compound & symmetry & case & functional & remark & result \\
\hline
BaS$_3$ & Aea2 & Bi$_{\mathrm{S}}$ center (5-fold site), substitution level 1/24 & r²SCAN & - & net spin magnetization integrated over the cell 1 μ_B; maximum spin magnetic moment on a single atom 0.216 μ_B \\
Pt3Ni2CuAl6 & P2/m & Fe substituting for Ni, 1 in 4 & SOGGA & doubtful & net spin magnetization integrated over the cell 1.071 μ_B \\
HfTaFe$_4$ & F$\bar{4}$3m & neutral V$_{\mathrm{Ta}}$ center, 24-site supercell & r²SCAN & doubtful & net spin magnetization integrated over the cell 29.25 μ_B \\
Cs$_2$MnCl$_4$ & C2/m & neutral O$_{\mathrm{i}}$ center, 28-site supercell & r²SCAN & - & net spin magnetization integrated over the cell 0.000 μ_B; maximum spin magnetic moment on a single atom 4.467 μ_B \\
stannite Cu$_2$CdSiTe$_4$ & I$\bar{4}$2m & Cr$_{\mathrm{Cu}}$ center, substitution level 1/8 & PBEsol & - & net spin magnetization integrated over the cell 4.932 μ_B; maximum spin magnetic moment on a single atom 3.853 μ_B \\
ordered AlP$_{0.875}$As$_{0.125}$ & Amm2 & Hg$_{\mathrm{Al}}$ center (site 6 of 6), substitution level 1/16 & HSE06 & doubtful & net spin magnetization integrated over the cell 1 μ_B \\
CdSnO$_3$ & R32 & Ag$_{\mathrm{Cd}}$ center, substitution level 1/6 & r²SCAN & - & net spin magnetization integrated over the cell 1.005 μ_B; maximum spin magnetic moment on a single atom 0.400 μ_B \\
BiTaO$_4$ & P$\bar{1}$ & Ni$_{\mathrm{Ta}}$ center (site 1 of 2), substitution level 1/4 & r²SCAN & - & net spin magnetization integrated over the cell 1 μ_B; maximum spin magnetic moment on a single atom 0.272 μ_B \\
Mg$_2$AsN$_3$ & Cmc2$_1$ & S$_{\mathrm{N}}$ center (next to 1 As), substitution level 1/24 & PBEsol & doubtful: the cell isn't fully relaxed & net spin magnetization integrated over the cell 0.673 μ_B; maximum spin magnetic moment on a single atom 0.119 μ_B \\
CsLaTe$_2$ & R$\bar{3}$m & Bi$_{\mathrm{Te}}$ center, substitution level 1/14 & PBEsol & - & net spin magnetization integrated over the cell 1 μ_B; maximum spin magnetic moment on a single atom 0.387 μ_B \\
B-V$_2$O$_5$ & C2/c & C$_{\mathrm{O}}$ center (site 1 of 3), x_C = 10% & PBEsol+U & - & net spin magnetization integrated over the cell 2 μ_B; maximum spin magnetic moment on a single atom 0.972 μ_B \\
LiVSe$_2$ & R3m & Sn$_{\mathrm{V}}$ center, substitution level 1/7 & r²SCAN & - & net spin magnetization integrated over the cell 11 μ_B; maximum spin magnetic moment on a single atom 2.007 μ_B \\
thortveitite-type Sc$_2$Si$_2$O$_7$ & - & Cr$_{\mathrm{Si}}$ center, substitution level 1/8 & BEEF-vdW & - & net spin magnetization integrated over the cell 2 μ_B; maximum spin magnetic moment on a single atom 1.784 μ_B \\
La$_2$Hf$_3$O$_9$ & I23 & Sc$_{\mathrm{Hf}}$ center, substitution level 1/6 & r²SCAN & - & net spin magnetization integrated over the cell 1 μ_B; maximum spin magnetic moment on a single atom 0.328 μ_B \\
BaMnS2O8 & P321 & neutral O vacancy (3-fold site), 36-atom cell & r²SCAN+rVV10 & - & net spin magnetization integrated over the cell 15 μ_B; maximum spin magnetic moment on a single atom 4.392 μ_B \\
Bi$_4$V$_2$O$_{11}$ & P$\bar{1}$ & Mg$_{\mathrm{Bi}}$ center (site 2 of 2), substitution level 1/8 & PBEsol & - & net spin magnetization integrated over the cell 1 μ_B; maximum spin magnetic moment on a single atom 0.129 μ_B \\